bare Ru(0001) versus 4H-SiC(0001), with one H on each top Si atom, initial uptake of bis(ethylcyclopentadienyl)ruthenium after the inhibitor aniline (100 Pa; a layer with a one-molecule gap in each cell wherever it stays), precursor at 10 Pa by transition-state theory on optB88-vdW//r²SCAN+rVV10 (no better than guessing on published processes) (remark: r2SCAN+rVV10 missed its lab check on sticking probabilities; first steps on ideal surfaces, not a film's selectivity; this approach missed its lab check on selectivity; uptake on H-terminated SiC is rough; uptake on Ru(0001) may be too high) => log10 of the uptake rate on Ru(0001) over that on H-terminated SiC (150 °C) 33.5, log10 of the uptake rate on Ru(0001) over that on H-terminated SiC (250 °C) 27.9, log10 of the uptake rate on Ru(0001) over that on H-terminated SiC (350 °C) 24.1